Calculated properties

1. VZr2Si2 (P4/mbm): r2SCAN+SOC electronic DOS in a window of about ±0.2 eV centered on the Fermi energy 0.517 states/eV per atom
2. W2N (P63/mmc), (10-10) in-plane biaxial strain of +4.5%: BEEF-vdW electronic DOS in a window of about ±0.2 eV centered on the Fermi energy 0.596 states/eV per atom, E_strain 78.45 meV per atom, avg. in-plane stress (+ = tension) 20.85 GPa